Within optB88-vdW on rev-vdW-DF2 geometries, an ordered monolayer of the phosphonic acid C4H11O3P (R-PO(OH)2 → RPO3H* + ½ H2, R = butyl) on pristine (111) facet of Pd (4.36 molecules/nm², 2 per cell) (remark: not checked against measurements; r2SCAN+rVV10's magnetism here may be an artefact; noisy by about 0.05 eV) is found to have a bare-substrate work function of 5.57 eV. A ruthenium substitutional on gallium (Ru_Ga) in GaAlSb2 in #115 (ordered alloy) was studied in r2SCAN+rVV10 with HSE06 band edges (remark: unreliable, as a larger cell changes the relaxation energy greatly), where its dFC (hole capture, initial charge state 0) equals 0.17 eV and its mean energy of the phonons coupled to hole capture by a centre of charge 0 equals 16 meV. Within ωB97X-D3(BJ), the gas-phase silylation TS for NiCl2 + Si2Cl6 → Ni(SiCl3)Cl + SiCl4 (on the singlet potential energy surface) (remark: spin-contaminated) is found to have a Si···Cl separation in the nascent bond of 3.26 angstrom and a Mayer bond order of the developing silicon–chlorine bond of 0.05. The band of the symmetric Ge-H stretch of GeH3 bonded to Si (2 modes per cell) at the reacting site after the step Ge2H6(g) → GeH3* + GeH3* (at an adatom and the nearest rest atom (bare Si and bare Si)) on clean Si(111)-2×2 with adatoms (supercell cross-section 1.5 nm²) was studied in r2SCAN+rVV10 (remark: the product may have lower forms), where its bond length averaged over the stretching bonds equals 1.530 angstrom and its longitudinal interatomic force constant (Cartesian IFC) of the bond equals 15.6 eV/Å². As on Ga's site with added H near the interface of Al2O3 on cation-terminated In0.5Ga0.5As(001) (distance into In0.5Ga0.5As from interface 1: 3.1 Å (upper cation-terminated (001) face of In0.5Ga0.5As, Al2O3 overlayer)) was studied in HISS (remark: one site in one model; the passivant doesn't stay bonded at the defect; not checked against measurements), where its passivation reaction energy Er (products minus reactants) using H2 molecules as the reference, with the Fermi level halfway between the In0.5Ga0.5As band edges equals 0.13 eV. Within hybrid DFT (HSE06), an As vacancy near the interface of HfO2 on In-terminated InAs(001) (1.9 Å into the InAs from interface 1, the upper cation-terminated (001) face of InAs against HfO2, at a site bonded to 4 In) (remark: one site in one model) is found to have a total spin magnetization in charge state 0 of 1 μB, a R_min(In-In) across the vacancy (charge 0) of 2.94 angstrom and a largest Hirshfeld atomic magnetic moment, on In, in charge state 0 of 0.28 μB. Within r2SCAN with semicore states, an O atom (bonded to 2 Ga and 2 Zn at 1.90 to 2.18 Å) in amorphous oxide with a metal composition of In:Ga:Zn = 2:3:1 (pristine structure from quench run 4) (remark: such values missed their lab check; a learned potential made the glass) is found to have an electric quadrupole coupling constant C_Q of the O-17 nucleus of 3.45 MHz. Within DFT (r2SCAN), Si3≡C• adatom over a second-layer C near the polar-face SiO2/4H-SiC interface (0.5 Å into the amorphous SiO2 from interface 1, the Si face, (0001), of 4H-SiC against SiO2, total charge 0, reaction: among the atoms of C• + H2O, a step that breaks Si-C and O-H and forms C-H) (remark: one path at one site in one model; a more direct path may be much lower; the start is hardly a minimum; only H's modes are counted, with one too many at the saddle; not checked against measurements) is found to have a forward-barrier shift from zero-point motion with hydrogen of -0.006 eV, a zero-point energy of the transition state minus that of the reactant state, with deuterium of -0.004 eV, a ΔE_ZPE,rev (H) of 0.036 eV, a ΔZPE‡_rev (D) of 0.026 eV, a ΔZPE of reaction for H of -0.042 eV and a ZPE correction to ΔE_rxn with D in place of H of -0.030 eV. The vacancy–vacancy complex (V_O–V_O) in rutile GeO2 (charge +1, spin 1/2, about C2h symmetry, nucleus: Ge with 4 O at 1.86 to 1.97 Å, with the most spin, mean of 2 alike) was studied in PBEsol on HSE06 geometries (remark: the isotropic part lacks core polarization), where its a_iso(⁷³Ge) equals -519 MHz and its ⁷³Ge anisotropic hf coupling A_aniso (A∥ = A_iso + 2A_aniso) equals -5.63 MHz. Within DFT (r2SCAN), the boron–titanium complex (B_Si–Ti_Hf) in hafnon (HfSiO4) (charge -1, C2v symmetry, local vibrational mode: the highest of 4, in a phonon gap) (remark: its lab check passed, but had no case like this) is found to have a harmonic frequency ω of 838 cm^-1. Within RPBE//rev-vdW-DF2, the reaction Al(CH3)3* → Al(CH3)2* + CH3* on Al/Co-terminated CoAl(110) precovered with 6.6 Cl per nm² (cell cross-section 0.91 nm^2) (remark: this method puts whole depositions too far uphill) is found to have an energy of reaction with all species adsorbed separately of -0.11 eV. Within r2SCAN+rVV10, the etch step *Al + *NH2 + HF(g) → *Al-F + NH3(g) (HF turning NH2 into NH3; once the site has reacted with 1 HF) on AlN(10-10) with each surface Al terminated by one F and each surface N by one H (supercell cross-section 0.93 nm²) is found to have an energy of the highest occupied state of the initial slab, referenced to vacuum of -8.25 eV, a LUMO level of the slab before the etch step (E_vac = 0) of -3.05 eV, a top of the slab's occupied states relative to vacuum at the end of the step, with any evolved gas removed of -9.04 eV and a vacuum-referenced energy of the slab's lowest unoccupied state after reaction and desorption of any volatile product of -3.78 eV. Within DFT (r2SCAN), the oxygen–titanium complex (O_C–Ti_Si) in 4H-SiC in #186 (most favourable atomic arrangement for each defect charge) (remark: the spin is unsure; not checked against measurements) is found to have a relaxation volume in charge state 0 of 6.1 Å³, a strain derivative of the formation energy in charge state 0 under tensile biaxial strain in the (001) plane of -112 meV/%, a strain sensitivity of the defect formation energy under [100] uniaxial tensile stress, signed minimum over orientations (q = 0) of -70 meV/% and a rate of change of the formation energy with uniaxial-stress tensile strain along [100], q = 0, highest value over orientations of 5 meV/%. Within a mean-field microkinetic model on optB88-vdW//rev-vdW-DF2 (worse than guessing on published processes), thermal TiSi2 ALD on Si-terminated C49-TiSi2(021) (a < c < b) using Ti(C6H6)2/Si3H8 cycles (doses: 10 Pa for 2 s then 100 Pa for 10 s, with 5 s purges) (remark: this model missed its lab check; growth from the precursor alone may be false; the model has no sink for the precursor's carbon, so any that stays limits growth; no growth of TiSi2, with solid C favoured; that may be false, as this functional puts deposition too far uphill; not yet steady) is found to have a net Si atom uptake per ALD cycle at 400 °C of 0.024 atoms/nm² and a net Ti atom uptake per ALD cycle at 400 °C of 0.012 atoms/nm². Within DD-r2SCAN, an antimony substitutional on silicon (Sb_Si) in sinoite (Si2N2O) (total spin moment of 0 μB in the -1 charge state and 1 μB in the -2 charge state) (remark: one charge is never the lowest (negative U); the same atoms are lower as another defect) is found to have a configuration coordinate displacement ΔQ for the -1/-2 transition of 4.86 amu^½ Å and a largest atomic displacement between the -1 and -2 charge states of 0.57 angstrom. An O atom (neighbours Zn at 1.97 Å (which has 4 O), Zn at 1.97 Å (5 O), Zn at 1.98 Å (4 O), Zn at 2.05 Å (5 O); 2.53 Å from the defect) at interstitial H (charge -1; as H on metal; nearest metals Zn at 1.6 Å, Zn at 1.7 Å, Zn at 2.7 Å, Zn at 2.9 Å and Zn at 3.0 Å) in amorphous oxide of Ga and Zn in the atomic ratio 1:5 was studied in DFT (r2SCAN) (remark: not checked against measurements; a learned potential made the glass; usually not the lowest form at this charge; includes a lasting rearrangement of the glass; without the cell's charged background, about 0.2 eV higher per unit of positive charge; with the core hole its sign may differ), where its initial-state O 1s binding energy relative to the average for oxygen in the defect-free film equals -0.84 eV and its defect-induced initial-state shift in the O 1s binding energy of the same atom equals -0.71 eV. Within ωB97M-V/SMD//B3LYP-D4 with no outer waters, the aqueous conversion of [Ba(C2H3O2)(H2O)8]⁺ (tricapped trigonal prismatic, singlet, ligand bound by 1 carboxyl O) to [Ba(C2H3O2)(H2O)7]⁺ (tricapped trigonal prismatic, singlet, ligand bound by 2 carboxyl O) (balanced by liquid water; ligand, in any protonation state: acetate) (remark: not checked against measurements) is found to have a ΔG°(25 °C) of -6.6 kJ/mol. Within DFT (r2SCAN), BAs in #216 ([11-2] shear on (111) at fixed hydrostatic p = 8 GPa, other σij relaxed, σ and ε taken with respect to the unsheared state at p) is found to have a strain normal to the shear plane at 21% shear strain of 0.7 %, a strain normal to the shear plane at 24.5% shear strain of 0.8 %, a strain normal to the shear plane at 28% shear strain of 0.8 %, a strain normal to the shear plane at 31.5% shear strain of 0.8 %, a strain normal to the shear plane at 35% shear strain of 0.7 % and a strain normal to the shear plane at 38.5% shear strain of 0.6 %. Within PBEsol ΔSCF on r2SCAN+rVV10 geometries, an O atom (bonded to H and C; donating an H bond to F) of intact adsorbed EtCOOH on fluorinated monoclinic HfO2(-111), with 18.3 F per nm² (coverage 0.76 per nm²) (remark: its lab check passed, but had no case like this; the surface is metastable, as it has a lower form; a bond of the surface opens) is found to have an O 1s core ionization energy (relative to the vacuum level of the surface with no adsorbate, calibrated using one experimental peak) of 540.32 eV and a XPS chemical shift of O 1s from the substrate component of 2.49 eV. the Ga_Si substitutional defect near the SiO2/Al0.25Ga0.75N interface, polar-face model (N-face (000-1) Al0.25Ga0.75N/a-SiO2 interface 2, site 1.2 Å into the SiO2, bonded to 1 N + 3 O) was studied in DFT (r2SCAN) (remark: one site in one model; a metastable level in HSE06; includes a wider rearrangement of the stack; involves a charge at which the stack's own anions bond to each other; the same calculation in HSE06 missed its lab check), where its ε(+1/0) − E_VBM, Al0.25Ga0.75N equals 1.42 eV. Within TASK on r2SCAN+rVV10 geometries, a shorted capacitor of polar (Pca21) Hf0.5Zr0.5O2 (001) between TaC(110) electrodes (8 cation planes thick, ordered alloy, rock-salt TaC strained to fit the film, abrupt single-domain model, polarization counted from cubic fluorite) (remark: the same calculation in r2SCAN+rVV10 missed its lab check; includes any change in the interface's bonding) is found to have an n-type SBH difference between polarization states (away from minus toward the electrode) of 1.26 eV. The reaction Al* + 3 F* + 3 SiI4(g) → Al vacancy + AlI3(g) + 3 SiFI3(g) at a top Al atom (originally bonded to 6 F) on α-AlF3(01-12), six-coordinated site (1.92 nm^2 surface supercell) was studied in RPBE//r2SCAN+rVV10 (remark: r2SCAN+rVV10 missed its lab check on which materials etch), where its overall reaction energy per removed atom equals 2.70 eV. Within r2SCAN+rVV10, the reaction Ge-Ge + HF → Ge-F + H-Ge of one molecule with one Ge-Ge bond in amorphous GeSe (lowest found in a search over such bonds) (remark: barely checked against measurements; a learned potential made the glass; probably about 0.2 eV too low, to judge by coupled cluster on molecules) is found to have an energy of the activated complex relative to the free gas and the bare glass of 0.55 eV. Within DFT (r2SCAN), P in the core of the Σ13 (431)[-111] STGB in FCC Cu (GB solute coverage = 1.02 atoms nm⁻²) (remark: this method missed its lab check) is found to have a minimum segregation energy over all sites, relative to the most stable bulk Cu site (negative if bound) of -0.87 eV. Ca on Al's site next to Zr on Al's site in α-Al2O3 in R-3c (charge +1, spin 1/2, about C1 symmetry, nucleus: Al with 6 O at 1.80 to 2.01 Å, 1.97 Å from the atom with the most spin) was studied in PBEsol on HSE06 geometries, where its ²⁷Al quadrupolar coupling constant equals 4.76 MHz and its spin density integrated over the atom's Voronoi cell equals -0.005 electrons. Within DFT (r2SCAN), the aluminum–nitrogen complex (Al_B–N_B) in h-BN (experimental lattice constants, q = +2) is found to have a Bader charge on a single B atom at 4.2 Å from the defect centre of 2.22 e. A C atom (in C3H7O; bonded to 3 H and C; one of 2 alike) of reacted iPrOH (split into C3H7O (on Zn) and H (on O)) on hydroxylated (0001) slab of wurtzite ZnO (bridging OH: 5.6 nm⁻²) (θ = 0.92 nm⁻²) was studied in PBEsol ΔSCF on r2SCAN+rVV10 geometries (remark: the slab has an unscreened polarization field; the slab's own field lowers the top's lines by roughly 0.2 eV against the substrate's; other products may be lower), where its C 1s core ionization energy (relative to the vacuum level of the surface with no adsorbate, calibrated using one experimental peak) equals 288.15 eV. N on C's site next to Si on C's site in C in Fd-3m (charge 0, spin 1/2, about Cs symmetry, nucleus: C with 4 C at 1.53 to 1.54 Å, 3.72 Å from the atom with the most spin, mean of 2 alike) was studied in DD-PBE0 on HSE06 geometries, where its isotropic ¹³C hyperfine coupling constant equals 13.0 MHz, its axial component b of the carbon-13 hyperfine tensor (A∥ = a + 2b) equals 1.21 MHz and its spin density integrated over the atom's Voronoi cell equals 0.010 electrons. Within DFT (r2SCAN), a single H trapped at an O vacancy in amorphous In–Sb–O with an In:Sb cation ratio of 5:1 (averaged over sites) (remark: a learned potential made the glass; not checked against measurements; leaves out levels buried in the valence band, so may be too shallow; some of its traps are shallow in r2SCAN, and may ionise in a larger cell) is found to have a position of the filled Kohn-Sham defect state relative to the CBM, q = -1 of -0.24 eV. Within rev-vdW-DF2//r2SCAN+rVV10, the reaction O-SnI3* + H2O → O-SnI2(OH)* + HI (co-reactant's ligand exchange; following O-H* + SnI4 → O-SnI3* + HI; the grafted Sn is bonded to one O of the surface) on α-cristobalite SiO2(101) with a single-silanol density of 4.9 nm⁻² (slab area 1.63 nm² per cell) (remark: not checked against measurements) is found to have an adsorption energy prior to reaction (negative values indicate binding) of -0.70 eV, an E_rxn (non-interacting reactants to non-interacting products) of 0.66 eV, a relative energy of the adsorbed product state before desorption (separated reactants = 0) of 0.26 eV and a desorption energy of the gas-phase product of 0.40 eV. Within HSE06 on r2SCAN+rVV10 geometries, Hf0.75Zr0.25O2 (Pbcn, SG 60) with gadolinium at 6.25% of cation sites, charge neutrality being kept by oxygen vacancies at 1.56% of oxygen sites (fully relaxed, single Hf23Zr7Gd2O63 SQS) (remark: not checked against measurements; 4f levels left out) is found to have a theoretical energy gap (counting any defect levels) of 5.12 eV. Within ωB97M-V//ωB97X-D3(BJ), the gas-phase ion-pair formation e⁻ + NbF4(OtBu) → NbF3(OtBu)⁺ + F⁻ + e⁻ (remark: not checked against measurements) is found to have a 0 K thermochemical limit for the reaction of 8.82 eV.